* Ba$_{2}$BiAlS$_{5}$ [Cmc2$_{1}$]: r2SCAN and r2SCAN+rVV10 static dielectric constant 18.8
* bismuth tantalate (BiTaO$_{4}$) [I4$_{1}$/a]: r2SCAN static dielectric constant 38.0; vs expt.: BiTaO4 (phase not stated): static permittivity 43.5 (ceramic, at microwave frequency)
* C4H4CuN3O3 [Pnma]: r2SCAN and r2SCAN+rVV10 static dielectric constant 6.0
* AgCr(SO4)2 [C2/m]: r2SCAN+U and HSE06 static dielectric constant 7.8
* AgGeTeO$_{6}$ [C2/c]: r2SCAN and HSE06 static dielectric constant 10.7
* Sc$_{3}$MoO$_{6}$ [R-3]: r2SCAN+U and HSE06 static dielectric constant 13.4
* GeSb4S7 [P21/m]: r2SCAN and r2SCAN+rVV10 static dielectric constant 49.7
* LiMo$_{2}$SbO$_{8}$ [C2/c]: r2SCAN static dielectric constant 17.4